DFT results

DFT (PBE) predicts that Ge3TiO8 (C2/m) has a direction-averaged hole mass mh (harmonic mean) of 1.530 m_0.

DFT-LDA predicts that Sc3InN4 (C2/m) (-1% biaxial strain in the (001) plane) has a direction-averaged hole mass mh (harmonic mean) of 0.562 m_0.

AM05 gives Li3N (P6/mmm) a direction-averaged hole mass mh (harmonic mean) of 1.367 m_0.

DFT-LDA gives triclinic ordered BeI₁.₂₅Br₀.₇₅ (P1) (-1.5% biaxial strain in the (001) plane) (remark: doubtful) a direction-averaged hole mass mh (harmonic mean) of 2.824 m_0.

DFT (PBEsol) gives orthorhombic ordered CsPbCl₁.₅I₁.₅ (Pmm2) (at 1 GPa) a direction-averaged hole mass mh (harmonic mean) of 0.235 m_0.

mBJ gives rhombohedral ordered Sc₀.₅Al₀.₅N (R3m) (-0.75% biaxial strain in the (10-10) plane) (remark: doubtful: the k-points may have missed a band edge, or a crossing of bands) a direction-averaged hole mass mh (harmonic mean) of 2.442 m_0.

DFT (PBE) gives Zn2TiGeO6 (R3) a direction-averaged hole mass mh (harmonic mean) of 2.949 m_0, a VRH shear modulus G of 82.67 GPa, a VRH Young's modulus of 214.0 GPa, a stiffness matrix element C11 of 330.4 GPa and a stiffness matrix element C12 of 147.4 GPa.

mBJ gives orthorhombic Ba₃Ti₂PbO₉ (Amm2) (at 4 GPa) (remark: doubtful) a direction-averaged hole mass mh (harmonic mean) of 1.775 m_0.

PBE+U gives trigonal ordered CuIn₀.₅Al₀.₅O₂ (P3̄m1) (remark: doubtful) a direction-averaged hole mass mh (harmonic mean) of 2.095 m_0.

DFT (PBEsol) predicts that BaCaTi2O6 (Fm-3m) (remark: doubtful) has a direction-averaged hole mass mh (harmonic mean) of 1.124 m_0.

DFT (PBEsol) gives hexagonal La₂O₃ (-1.5% biaxial strain in the (11-20) plane) (remark: doubtful) a direction-averaged hole mass mh (harmonic mean) of 1.504 m_0.

DFT (PBE) gives monoclinic ordered Hf₀.₂₅Ti₀.₇₅O₂ (P2) (+3% biaxial strain in the (001) plane, other dimensions held) a direction-averaged hole mass mh (harmonic mean) of 1.693 m_0.

DFT (PBEsol) gives tetragonal ordered PbZr₀.₅Ti₀.₅O₃ (P4/mmm) a direction-averaged hole mass mh (harmonic mean) of 0.452 m_0.

DFT (PBEsol) gives tetragonal ordered Sc₀.₅In₀.₅N (P4/mmm) (remark: doubtful) a direction-averaged hole mass mh (harmonic mean) of 0.524 m_0.

DFT (PBE) predicts that trigonal Tl₂As₂SnS₆ (P3̄) has a direction-averaged hole mass mh (harmonic mean) of 1.151 m_0.

rev-vdW-DF2 predicts that anatase-type ZrO₂ (remark: doubtful) has a direction-averaged hole mass mh (harmonic mean) of 1.835 m_0.

SCAN gives orthorhombic CrAlO₂Cl₂ (Pmm2) (+3% uniaxial strain along [010]) (remark: doubtful) a direction-averaged hole mass mh (harmonic mean) of 1.398 m_0.

GLLB-SC predicts that orthorhombic MgZn₂Se₃ (Imm2) (+4.5% uniaxial strain along [001], other dimensions held) has a direction-averaged hole mass mh (harmonic mean) of 0.391 m_0.

DFT (PBEsol) predicts that monoclinic ordered Mg₀.₂₅Cd₀.₅Zn₀.₂₅Se (Pm) has a direction-averaged hole mass mh (harmonic mean) of 0.286 m_0.

DFT (PBE) predicts that cubic ordered Ba₀.₅Sr₀.₅TiO₃ (Fm3̄m) (+1.2% biaxial strain in the (001) plane) (remark: doubtful) has a direction-averaged hole mass mh (harmonic mean) of 1.177 m_0.

DFT (PBEsol) predicts that tetragonal Ba₂ScTaO₆ (P4/mmm) (P4/mmm order with 67% unlike pairs) (remark: doubtful) has a direction-averaged hole mass mh (harmonic mean) of 0.718 m_0.

In the lab, unstrained GaN (wurtzite, P63mc) shows a hole mass of 0.8 m_e. DFT (PBE) gives wurtzite GaN (P6₃mc) (+1% biaxial strain in the (0001) plane) a direction-averaged hole mass mh (harmonic mean) of 0.369 m_0, a strain-induced change in total energy of 2.764 meV/atom and an average in-plane stress (tensile positive) of 3.834 GPa.

DFT (PBEsol) gives monoclinic Sc₃InAl₂N₆ (Cm) (+1.5% biaxial strain in the (001) plane, other dimensions held) (remark: doubtful) a direction-averaged hole mass mh (harmonic mean) of 0.615 m_0.

DFT (PBEsol) gives tetragonal Cs₂Cu₂TiSe₄ (P4₂/mcm) (at 1 GPa) (remark: doubtful) a direction-averaged hole mass mh (harmonic mean) of 1.657 m_0.

r2SCAN meta-GGA predicts that cubic Y₂Mn₂O₇ (Fd3̄m) (-2.25% uniaxial strain along [001]) has a direction-averaged hole mass mh (harmonic mean) of 1.721 m_0 and a maximum local spin moment of 2.679 Bohr magnetons.

DFT (PBEsol) gives rhombohedral YSc₂In₂N₅ (R3̄m) (+1.6% biaxial strain in the (0001) plane) a direction-averaged hole mass mh (harmonic mean) of 0.411 m_0, a strain-induced change in total energy of 7.820 meV/atom and an average in-plane stress (tensile positive) of 6.319 GPa.

DFT (PBE) predicts that rhombohedral ordered In₀.₅Ga₀.₅AlO₃ (R3) (+2.4% biaxial strain in the (0001) plane, other dimensions held) has a direction-averaged hole mass mh (harmonic mean) of 2.280 m_0, a strain-induced change in total energy of 16.48 meV/atom and an average in-plane stress (tensile positive) of 10.89 GPa.

DFT (PBEsol) predicts that a sheet of PtSe₂ (on the lattice of HfSe2) (remark: doubtful) has a direction-averaged hole mass mh (harmonic mean) of 0.795 m_0.

DFT (PBE) predicts that YSc3InN5 (Cm) (-1.5% biaxial strain in the (010) plane) has a direction-averaged hole mass mh (harmonic mean) of 0.567 m_0.

DFT (PBE) predicts that SrCaSn2O6 (P4/mmm) (remark: doubtful) has a direction-averaged hole mass mh (harmonic mean) of 1.036 m_0.

DFT (PBEsol) predicts that trigonal MgZn₅O₆ (P3m1) (+1% biaxial strain in the (0001) plane) (remark: doubtful: the differences between the cells may be largely numerical noise or rounding) has a direction-averaged hole mass mh (harmonic mean) of 0.567 m_0.

DFT (PBEsol) gives orthorhombic ordered Ta₁.₅Nb₀.₅O₅ (Pmm2) (+1.5% biaxial strain in the (001) plane, other dimensions held) a direction-averaged hole mass mh (harmonic mean) of 1.773 m_0.